Computed values

According to r2SCAN+U, Bi₂MnO₆Ti (Pm) has a net magnetization of 0.00 μ_B/atom.
At the DFT-r2SCAN level, Ca₂Ge₂O₉PbSi (P1̄) shows a net magnetization of 0.00 μ_B/atom.
According to r2SCANh, SeTe₂ (P2/c) has a net magnetization of 0.00 μ_B/atom.
At the r2SCANh level, BC8 C shows a net magnetization of 0.00 μ_B/atom.
At the DFT-r2SCAN level, O₆SnTa₂ (P4) shows a net magnetization of 0.00 μ_B/atom.
At the DFT-r2SCAN level, As₄Co₄Cs (Cmmm) shows a net magnetization of 0.00 μ_B/atom.
At the r2SCAN+rVV10 level, Ba₃NTe (P6₃/mmc) (remark: the magnetic order is undecided) shows a net magnetization of 0.06 μ_B/atom.
At the DFT-HSE06 level, CMgS₂Y₂ (P3̄m1) shows a net magnetization of 0.00 μ_B/atom.
According to r2SCAN+rVV10, Be₂F₅NO (P3) has a net magnetization of 0.00 μ_B/atom.
According to optB86b-vdW, half-Heusler PdSbSc has a net magnetization of 0.00 μ_B/atom.
According to DFT-r2SCAN, BaGe₂Te₃Ti₂ (Cmcm) has a net magnetization of 0.00 μ_B/atom.
At the r2SCANh level, Bi₂FeGaO₆ (R3) shows a net magnetization of 0.00 μ_B/atom.